{"compound": "BaAg2GaGe(100) surface", "space_group": "P4/nmm, No. 129", "system": "t_film = 4.5 Å", "method": "PBEsol", "E_surf [J/m^2]": 0.81}
{"compound": "In3Cu2Co2Sb3(11-20) surface", "space_group": "P3m1, No. 156", "system": "t_film = 4.1 Å", "method": "LDA", "remark": "doubtful: it includes the strain energy of another functional's geometry", "E_surf [J/m^2]": 0.89}
{"compound": "In4GaAs2Sb3(100) surface", "space_group": "Imm2, No. 44", "system": "t_film = 8.9 Å", "method": "rVV10", "remark": "doubtful: it includes the strain energy of another functional's geometry", "E_surf [J/m^2]": 0.49}
{"compound": "BaPtBi3(010) surface", "space_group": "Pmn21, No. 31", "system": "t_film = 19.6 Å", "method": "vdW-DF3-opt2", "remark": "doubtful: it includes the strain energy of another functional's geometry", "E_surf [J/m^2]": 0.43}
{"compound": "Ca2MnO4(010) surface", "space_group": "Pbam, No. 55", "system": "t_film = 9.2 Å", "method": "HSE06", "E_surf [J/m^2]": 1.67}
{"compound": "BeZnS2(010) surface", "space_group": "Pmc21, No. 26", "system": "t_film = 6.3 Å", "method": "r2SCAN+D3(BJ)", "remark": "doubtful: it includes the strain energy of another functional's geometry", "E_surf [J/m^2]": 0.74}
{"compound": "AgAuS2(010) surface", "space_group": "C2/m, No. 12", "system": "t_film = 5.4 Å", "method": "HSE06", "remark": "doubtful: it includes the strain energy of another functional's geometry", "E_surf [J/m^2]": 1.10}
{"compound": "HgSbAs(11-20) surface", "space_group": "R3m, No. 160", "system": "t_film = 9.7 Å", "method": "TM", "remark": "doubtful: it includes the strain energy of another functional's geometry", "E_surf [J/m^2]": 0.38}